First-principles data

Task: estimate the DFT (PBEsol) result for orthorhombic FeNi₄Al₃ (Cmmm) (remark: not the ground state; doubtful: the cell and its end members may not have kept one structure).
Answer: energy of mixing from Fe5Al3 and Ni5Al3 in the Cmmm structure 27.67 meV/atom

Q: What does PET-OMat-S (machine-learned potential) give for Fe4NiAl3 (Cmmm) (remark: doubtful: the cell and its end members may not have kept one structure)?
A: The energy of mixing from Fe5Al3 and Ni5Al3 in the Cmmm structure is 108.9 meV/atom.